DFT results

Formula  Symmetry  System  Method  Surface energy [J/m²]
HfIr₂Mn  Fm3̄m  (110) surface, 4.4 Å thick  DFT (PBEsol)  2.07